DFT results

AgZn3InS5 (P1) (at 1 GPa) was studied in TM, where its theoretical band gap equals 1.45 eV.
tetragonal Hg$_4$MgSTe$_4$ (I$\bar{4}$m2) (-0.75% biaxial strain in the (001) plane) was studied in HSE06, where its theoretical band gap equals 0.48 eV.
K2In2SiGe3O12 (P1) was studied in DD-r2SCANH, where its theoretical band gap equals 6.36 eV.
trigonal HgCd$_3$S$_2$Te$_2$ (P3m1) (+2% uniaxial strain along [0001], other dimensions held) was studied in HSEsol, where its theoretical band gap equals 0.36 eV.
Sc6ZnHg2Al3 (Cmmm) was studied in LDA, where its theoretical band gap equals 0.00 eV.
Within optPBE-vdW, tetragonal RhLaSi (P4/nmm) (on the lattice of CaRhSi) is found to have a theoretical band gap of 0.00 eV. Experimentally, unstrained RhLaSi (cubic, P213) has a band gap of 0 eV (a metal, no gap).
Within HSE06, tetragonal NiPtAgW (I$\bar{4}$m2) is found to have a theoretical band gap of 0.00 eV.
In2Al3N3P2 (R3m) was studied in optPBE-vdW, where its theoretical band gap equals 0.00 eV.